crystal; space group; functional; energy of mixing from ScMnGe and HfMnGe in the P-62m structure [meV/atom]; Poisson's ratio (Hill average); longitudinal speed of sound in a polycrystal [km/s]; transverse speed of sound in a polycrystal [km/s]; elastic Debye temperature [K]
orthorhombic HfSc₂Mn₃Ge₃; Amm2; DFT (PBEsol); -7.376; 0.240; 5.597; 3.272; 432.3